Simulation summary

* WMo2Te6 in No. 160: DFT-r2SCAN mean electron effective mass 0.44 m_e
* Li5CdO3 in No. 11: DFT-r2SCAN mean electron effective mass 0.89 m_e